compound; case; method; result
transition state of the gas-phase protolysis Ru(Me-amd)2(CO)2 + CH3OH → Ru(Me-amd)(CH3O)(CO)2 + HMe-amd; "singlet path; HMe-amd: N,N'-dimethylacetamidine, Me-amd: N,N'-dimethylacetamidinate"; ωB97X-D3(BJ); "modulus of the imaginary frequency ω‡ 126 cm⁻¹; q_Hirshfeld (first reactant fragment) 0.07 e"
gas-phase silylation TS for Ti(CH₃)Cl₃ + SiH₂Cl₂ → Ti(SiHCl₂)Cl₃ + CH₄; singlet path; ωB97X-D3(BJ); "modulus of the imaginary frequency ω‡ 1018 cm⁻¹; titanium–hydrogen interatomic distance for the additional bond joining the reactants 1.75 angstrom; Mayer bond order of the extra titanium–hydrogen bond connecting the two reactant fragments 0.31; q_Hirshfeld (first reactant fragment) 0.00 e"
transition state of the gas-phase oxidative addition Ir(Me-amd)(CO)2 + H2O → IrH(Me-amd)(OH)(CO)2; "singlet path; Me-amd: N,N'-dimethylacetamidinate"; ωB97X-D3(BJ); "modulus of the imaginary frequency ω‡ 1364 cm⁻¹; q_Hirshfeld (first reactant fragment) 0.09 e"
gas-phase silylation TS for BBr₃ + SiHCl₃ → BBr₂SiCl₃ + HBr; singlet path; ωB97X-D3(BJ); "modulus of the imaginary frequency ω‡ 692 cm⁻¹; boron–hydrogen interatomic distance for the additional bond joining the reactants 1.42 angstrom; Mayer bond order of the extra boron–hydrogen bond connecting the two reactant fragments 0.23; q_Hirshfeld (first reactant fragment) -0.10 e"